monoclinic Cu3YAl2O6 (space group C2/m) was studied in MACE-MPA-0 (machine-learned potential) (remark: doubtful: the cell and its end members may not have kept one structure), where its energy of mixing from CuAlO2 and CuYO2 in the R-3m structure equals 67.46 meV/atom.